Computed values

1. HfSeTe (P3m1, No. 156): PBE+D3(BJ) formation energy per atom -1.07 eV/atom
2. HfTiGe2Si2 (F222, No. 22): PET-MAD-S 1.6 (machine-learned potential) formation energy per atom -0.42 eV/atom
3. PdTeSe (P213): r2SCAN formation energy per atom -0.30 eV/atom
4. Zr3Ti5N4 (Amm2): r2SCAN (remark: doubtful: it includes the strain energy of another functional's geometry) formation energy per atom -1.41 eV/atom
5. TiNbCN (C2/m): PBEsol formation energy per atom -1.21 eV/atom
6. BaCu2As2 (I4/mmm, No. 139): PBE (remark: doubtful: it includes the strain energy of another functional's geometry) formation energy per atom -0.50 eV/atom
7. CdHgSe2 (P3m1, No. 156): PBEsol formation energy per atom -0.39 eV/atom
8. Tl2TiF6 (P-3m1, No. 164): MS2 (remark: doubtful: it includes the strain energy of another functional's geometry) formation energy per atom -2.63 eV/atom
9. W2MoSi6 (C222, No. 21): PBEsol formation energy per atom -0.45 eV/atom
10. YNb2V4Sn6 (C222, No. 21): PET-OMAD-S (machine-learned potential) formation energy per atom -0.30 eV/atom
11. vacancy-ordered double perovskite Cs2SnBr6: PBEsol formation energy per atom -1.43 eV/atom
12. Tl3AsSeS2 (Cm): PBEsol formation energy per atom -0.28 eV/atom
13. In2PAs (P2_13, No. 198): PBE+D3(BJ) (remark: doubtful: it includes the strain energy of another functional's geometry) formation energy per atom -0.09 eV/atom
14. stibioclaudetite (SbAsO3) (P21/c): PBE+D3 (remark: doubtful: it includes the strain energy of another functional's geometry) formation energy per atom -1.31 eV/atom
15. Ta2NbN3 (P-62m, No. 189): PET-OMat-S (machine-learned potential) formation energy per atom -1.15 eV/atom
16. TaNbCN (Imm2): PET-MAD-S 1.6 (machine-learned potential) formation energy per atom -0.92 eV/atom
17. double perovskite Cs2AgSbCl6 (Fm-3m): PBE+D3 formation energy per atom -1.47 eV/atom
18. Sr2ZrNbO6 (P4/m): revTPSS (remark: doubtful: it includes the strain energy of another functional's geometry) formation energy per atom -3.01 eV/atom
19. YTeF (P4/nmm, No. 129): PET-MAD-S 1.6 (machine-learned potential) formation energy per atom -2.85 eV/atom
20. rutile MgF2: PBEsol formation energy per atom -3.53 eV/atom [expt.: formation enthalpy -1113.7 kJ/mol, or -3.8476 eV/atom (298 K)]
21. Hf2CO (R-3m, No. 166): r2SCAN formation energy per atom -1.92 eV/atom
22. ScTa2NbRe2 (Cm, No. 8): RPBE (remark: doubtful: it includes the strain energy of another functional's geometry) formation energy per atom -0.17 eV/atom
23. Hf2TiGeO8 (Pmmm): PBE formation energy per atom -2.89 eV/atom
24. CdMg3Se2Te2 (Cmm2, No. 35): PBEsol (remark: doubtful: it includes the strain energy of another functional's geometry) formation energy per atom -0.86 eV/atom